Simulation summary

DFT (LDA) predicts that AgS₄Sn₂Y in P2/m, no. 10 has a G_VRH of 28.97 GPa, an E_VRH of 76.97 GPa, a VRH Poisson's ratio of 0.329, a longitudinal sound speed in the polycrystalline material of 4.584 km s⁻¹ and a polycrystalline shear wave velocity of 2.317 km s⁻¹.
PET-OMat-S (machine-learned potential) gives HScSe in P6̄m2, no. 187 a G_VRH of 67.66 GPa, an E_VRH of 158.7 GPa, a C11 of 168.5 GPa, a C12 of 36.47 GPa, a C13 of 33.60 GPa and a C33 of 184.2 GPa.
PET-OMat-S (machine-learned potential) predicts that CaLaRh2 in P4/mmm has a G_VRH of 19.93 GPa, an E_VRH of 54.67 GPa, a C11 of 109.5 GPa, a C12 of 70.75 GPa, a C13 of 45.70 GPa and a C33 of 101.8 GPa.
PET-OMAD-S (machine-learned potential) gives ordered Mg₀.₂₅Cd₀.₇₅S₀.₅Te₀.₅ in Pm, no. 6 a G_VRH of 14.22 GPa, an E_VRH of 38.72 GPa, a VRH Poisson's ratio of 0.361, a longitudinal sound speed in the polycrystalline material of 3.648 km s⁻¹, a polycrystalline shear wave velocity of 1.700 km s⁻¹ and a Debye temperature Θ_D from the average sound velocity of 186.1 K.